Calculated properties

a single Ru adatom on a 2-ML pseudomorphic Ag film on Ru(0001) was studied in transition-state theory on PBEsol (remark: not checked against measurements; the adatom is metastable, as it's lower once it enters or rearranges the surface; the added element's arrangement is assumed; the prefactor is assumed, and may be tenfold off), where its k_ex per path, adatom ↔ surface atom (T = 25 °C) equals 64 s⁻¹, its k_ex per path, adatom ↔ surface atom (T = 100 °C) equals 13000 s⁻¹, its k_ex per path, adatom ↔ surface atom (T = 250 °C) equals 6e+06 s⁻¹ and its k_ex per path, adatom ↔ surface atom (T = 400 °C) equals 1.9e+08 s⁻¹.
Within transition-state theory on r2SCAN+rVV10, a lone Mo adatom on the Pb-alloyed W(110) surface, with Pb in 25% of top-layer sites (remark: not checked against measurements; the adatom is metastable, as it's lower once it enters or rearranges the surface; the added element's arrangement is assumed; the prefactor is assumed, and may be tenfold off) is found to have a k_ex per path, adatom ↔ surface atom (T = 25 °C) of 1e-15 s⁻¹, a k_ex per path, adatom ↔ surface atom (T = 100 °C) of 4.1e-10 s⁻¹, a k_ex per path, adatom ↔ surface atom (T = 250 °C) of 0.0010 s⁻¹ and a k_ex per path, adatom ↔ surface atom (T = 400 °C) of 3.6 s⁻¹.
a single Ru adatom on Co(0001) with Bi in a quarter of its top layer was studied in transition-state theory on r2SCAN+rVV10 with RPBE's prefactor (remark: not checked against measurements; the search for paths was incomplete; the adatom is metastable, as it's lower once it enters or rearranges the surface; the added element's arrangement is assumed; the prefactor is assumed, and may be tenfold off), where its k_ex per path, adatom ↔ surface atom (T = 25 °C) equals 1800 s⁻¹, its k_ex per path, adatom ↔ surface atom (T = 100 °C) equals 120000 s⁻¹, its k_ex per path, adatom ↔ surface atom (T = 250 °C) equals 1.4e+07 s⁻¹ and its k_ex per path, adatom ↔ surface atom (T = 400 °C) equals 2e+08 s⁻¹.
Within transition-state theory on PBEsol, Al/Mo(100) (single adatom) (remark: the same calculation in r2SCAN+rVV10 missed its lab check on barriers; the prefactor is assumed, and may be tenfold off) is found to have a k_ex per path, adatom ↔ surface atom (T = 25 °C) of 1.3e-12 s⁻¹, a k_ex per path, adatom ↔ surface atom (T = 100 °C) of 1.2e-07 s⁻¹, a k_ex per path, adatom ↔ surface atom (T = 250 °C) of 0.055 s⁻¹ and a k_ex per path, adatom ↔ surface atom (T = 400 °C) of 75 s⁻¹.
a single Mo atom adsorbed on a pseudomorphic Co bilayer on Cu(100) was studied in transition-state theory on PBEsol (remark: not checked against measurements; functionals disagree on its spin; the added element's arrangement is assumed; the prefactor is assumed, and may be tenfold off), where its k_ex per path, adatom ↔ surface atom (T = 25 °C) equals 2300 s⁻¹, its k_ex per path, adatom ↔ surface atom (T = 100 °C) equals 140000 s⁻¹, its k_ex per path, adatom ↔ surface atom (T = 250 °C) equals 1.5e+07 s⁻¹ and its k_ex per path, adatom ↔ surface atom (T = 400 °C) equals 2e+08 s⁻¹.
Within transition-state theory on RPBE with r2SCAN+rVV10's prefactor, a lone Mo adatom on the Pb-alloyed Ta(110) surface, with Pb in 25% of top-layer sites (remark: not checked against measurements; the adatom is metastable, as it's lower once it enters or rearranges the surface; the added element's arrangement is assumed; the prefactor is assumed, and may be tenfold off) is found to have a k_ex per path, adatom ↔ surface atom (T = 25 °C) of 760 s⁻¹, a k_ex per path, adatom ↔ surface atom (T = 100 °C) of 66000 s⁻¹, a k_ex per path, adatom ↔ surface atom (T = 250 °C) of 1.1e+07 s⁻¹ and a k_ex per path, adatom ↔ surface atom (T = 400 °C) of 1.8e+08 s⁻¹.
Within transition-state theory on r2SCAN+rVV10, Ru/Mg(0001) (single adatom) (remark: this method missed its lab check on barriers; the adatom is metastable, as it's lower once it enters or rearranges the surface; a lower route may have been missed; functionals disagree on its spin; the prefactor is assumed, and may be tenfold off; only a scale, as the barrier is under 3 kT) is found to have a k_ex per path, adatom ↔ surface atom (T = 400 °C) of 1.3e+11 s⁻¹.
Within transition-state theory on RPBE with r2SCAN+rVV10's prefactor, W/Rh(100) (single adatom) (remark: the same calculation in r2SCAN+rVV10 missed its lab check on barriers; the adatom is metastable, as it's lower once it enters or rearranges the surface; the prefactor is assumed, and may be tenfold off) is found to have a k_ex per path, adatom ↔ surface atom (T = 25 °C) of 16 s⁻¹, a k_ex per path, adatom ↔ surface atom (T = 100 °C) of 2800 s⁻¹, a k_ex per path, adatom ↔ surface atom (T = 250 °C) of 1e+06 s⁻¹ and a k_ex per path, adatom ↔ surface atom (T = 400 °C) of 2.6e+07 s⁻¹.
Mo/Pd(100) (single adatom) was studied in transition-state theory on PBEsol (remark: the same calculation in r2SCAN+rVV10 missed its lab check on barriers; the adatom is metastable, as it's lower once it enters or rearranges the surface; functionals disagree on its spin; the prefactor is assumed, and may be tenfold off), where its k_ex per path, adatom ↔ surface atom (T = 25 °C) equals 1.1e+10 s⁻¹, its k_ex per path, adatom ↔ surface atom (T = 100 °C) equals 3.9e+10 s⁻¹ and its k_ex per path, adatom ↔ surface atom (T = 250 °C) equals 1.6e+11 s⁻¹.
Within transition-state theory on r2SCAN+rVV10 with PBEsol's prefactor, Rh/Ir(110) (single adatom) (remark: this method missed its lab check on barriers; the program warned about an electronic state; the slab's magnetism may be an artefact; the prefactor is assumed, and may be tenfold off) is found to have a k_ex per path, adatom ↔ surface atom (T = 25 °C) of 9.9e-10 s⁻¹, a k_ex per path, adatom ↔ surface atom (T = 100 °C) of 1.7e-05 s⁻¹, a k_ex per path, adatom ↔ surface atom (T = 250 °C) of 1.2 s⁻¹ and a k_ex per path, adatom ↔ surface atom (T = 400 °C) of 560 s⁻¹.